Simulation summary

Cu$_{2}$MgSiSe$_{4}$ (space group #121) by r²SCAN (remark: without LO-TO splitting) → maximum zone-center phonon frequency (no LO-TO splitting) 408 cm⁻¹
RhSiTe$_{3}$ (space group #148), at 600 kelvin by r2SCAN+rVV10 → lattice component of thermal conductivity (κ$_{l}$) 7.3 W/m-K, k$_{L}$ (no isotope scattering) 7.4 W/m-K, lattice thermal conductivity at a grain size of 100 nm 4.0 W/m-K, lattice component of thermal diffusivity 4.7 mm²/s, C$_{V}$/V 1.54 MJ/(m³ K), heat-capacity-weighted anharmonic phonon linewidth as a percentage of frequency 1.7
InCrMo$_{2}$O$_{8}$ (space group #164) by r2SCAN+U (remark: has imaginary modes; without LO-TO splitting) → maximum zone-center phonon frequency (no LO-TO splitting) 982 cm⁻¹
silinaite (NaLiSi$_{2}$O$_{5}$·2H$_{2}$O) by r²SCAN → static dielectric constant κ 5.2
Rb$_{2}$MnP$_{2}$S$_{6}$ (space group #14), at 300 kelvin by r2SCAN+rVV10 → force from third-order IFCs as % of that from second-order IFCs at classical thermal displacements 18, percentage contribution of four-phonon processes to the scattering of heat-carrying phonons 22, tunnelling contribution as a percentage of thermal conductivity 26
WMoTeSe$_{3}$ (space group #187), at 600 kelvin by r2SCAN+rVV10 → lattice component of thermal conductivity (κ$_{l}$) 14 W/m-K, k$_{L}$ (no isotope scattering) 14 W/m-K, lattice thermal conductivity at a grain size of 100 nm 8.3 W/m-K, lattice component of thermal diffusivity 7.4 mm²/s, C$_{V}$/V 1.86 MJ/(m³ K), heat-capacity-weighted anharmonic phonon linewidth as a percentage of frequency 0.68
Fe3Sb2O4Br4 (space group Cmce) by r2SCAN+U+rVV10 and HSE06 (remark: has imaginary modes) → electronic contribution to the dielectric constant 4.04, vibrational part of the static dielectric constant 14.2, real part of the refractive index 2.01, birefringence Δn 0.164, optical reflectivity at photon energies below E$_{g}$ 0.113, electronic contribution to the polarizability 33.9 Å³ per formula unit
gallium vanadate (space group #12), at 300 kelvin by r²SCAN → frequency ω at which the normalized cumulative κ$_{L}$ reaches 50% 71 cm⁻¹, frequency ω at which the normalized cumulative κ$_{L}$ reaches 90% 372 cm⁻¹
BaCo$_{3}$O$_{6}$ (space group #12) by r2SCAN+U and PBEsol+U → electronic contribution to the dielectric constant 6.61, vibrational part of the static dielectric constant 5.16, real part of the refractive index 2.57, birefringence Δn 0.852, optical reflectivity at photon energies below E$_{g}$ 0.194, electronic contribution to the polarizability 19.8 Å³ per formula unit
BiAsO4 (space group I41/a) by r²SCAN → one-dimensional rms displacement of Bi atoms at 0 K 0.034 angstrom, one-dimensional rms displacement of As atoms at 0 K 0.034 angstrom, one-dimensional rms displacement of O atoms at 0 K 0.059 angstrom
As$_{2}$Se$_{2}$S (space group #160) by HSE06 with spin–orbit coupling → intrinsic a-axis thermopower at 600 K -379 μV K⁻¹, intrinsic a-axis thermopower at 900 K -251 μV K⁻¹, thermoelectric power of the undoped crystal parallel to the c axis at 600 K 538 μV K⁻¹, thermoelectric power of the undoped crystal parallel to the c axis at 900 K 269 μV K⁻¹
SrGe$_{2}$B$_{2}$O$_{8}$ (space group #62) by r²SCAN → average on-site force constant of Sr 108 N/m, average on-site force constant of Ge 625 N/m, average on-site force constant of B 464 N/m, average on-site force constant of O 341 N/m
Y$_{2}$Ti$_{4}$O$_{11}$ (space group #15), conduction electrons by r2SCAN with spin–orbit coupling (remark: The electrons are so heavy that they may hop rather than move in bands, which the calculation assumes) → thermoelectric power (TEP) at 300 K with doping of 1e+18 per cubic centimetre -760 μV K⁻¹, thermoelectric power (TEP) at 300 K with doping of 1e+19 per cubic centimetre -562 μV K⁻¹, thermoelectric power (TEP) at 300 K with doping of 1e+20 per cubic centimetre -364 μV K⁻¹, thermoelectric power (TEP) at 300 K with doping of 1e+21 per cubic centimetre -173 μV K⁻¹
Y$_{5}$AgSe$_{8}$ (space group #216) by r²SCAN → powder SHG coefficient 7.63 pm/V, largest nonlinear optical coefficient d with fundamental and second harmonic polarised in the same direction 10.4 pm/V, real part of the refractive index 2.458, Miller's delta 0.060 pm/V
Na2S4O6·2H2O (space group C2), electrons by HSE06 with spin–orbit coupling → thermoelectric power (TEP) at 300 K with doping of 1e+18 per cubic centimetre -688 μV K⁻¹, thermoelectric power (TEP) at 300 K with doping of 1e+19 per cubic centimetre -490 μV K⁻¹, thermoelectric power (TEP) at 300 K with doping of 1e+20 per cubic centimetre -290 μV K⁻¹, thermoelectric power (TEP) at 300 K with doping of 1e+21 per cubic centimetre -76 μV K⁻¹
AsS$_{2}$ (space group #4), at 600 kelvin by r2SCAN+rVV10 → force from third-order IFCs as % of that from second-order IFCs at classical thermal displacements 23, percentage contribution of four-phonon processes to the scattering of heat-carrying phonons 12, tunnelling contribution as a percentage of thermal conductivity 17
BiMn(BO$_{3}$)$_{2}$ (space group #2), at 300 kelvin by r2SCAN+U → intragrain lattice thermal conductivity along a for a grain size of 100 nm 3.8 W/m-K, lattice thermal conductivity κ$_{L}$ of an individual 100 nm crystallite along the b axis 3.5 W/m-K, lattice thermal conductivity along the c axis within a single 100 nm grain 3.2 W/m-K
HfTiN$_{2}$ (space group #123) by r²SCAN → electron-phonon coupling parameter λ$_{ep}$ 1.03, relative contribution of the three lowest phonon branches to λ 49 %, T$_{c}$ 16 K, superconducting critical temperature T$_{c}$ (anisotropic calculation) 18 K, superconducting transition temperature from the McMillan formula 17 K, Allen–Dynes T$_{c}$ 18 K
AgCuHgSnSe$_{4}$ (space group #82) by r2SCAN+rVV10 → DOS(E$_{F}$) (with SOC) 0.00 per eV per atom
KCaP$_{3}$O$_{9}$ (space group #188) by r²SCAN → average on-site force constant of K 35 N/m, average on-site force constant of Ca 147 N/m, average on-site force constant of P 1039 N/m, average on-site force constant of O 383 N/m
V5Si3 (space group I4/mcm), at 300 K by r²SCAN → force from third-order IFCs as % of that from second-order IFCs at classical thermal displacements 13, percentage contribution of four-phonon processes to the scattering of heat-carrying phonons 4, tunnelling contribution as a percentage of thermal conductivity 3
In2Se3 (space group Imm2) by r2SCAN+rVV10 → shortest In–Se bond length 2.52 angstrom
zirconium tin carbide MAX phase by r²SCAN → average on-site force constant of Zr 221 N/m, average on-site force constant of Sn 98 N/m, average on-site force constant of C 198 N/m
Cs$_{3}$AuGe$_{4}$ (space group #59) by HSE → electronic contribution to the dielectric constant 7.42, real part of the refractive index 2.72, birefringence Δn 1.088, optical reflectivity at photon energies below E$_{g}$ 0.214, electronic contribution to the polarizability 47.9 Å³ per formula unit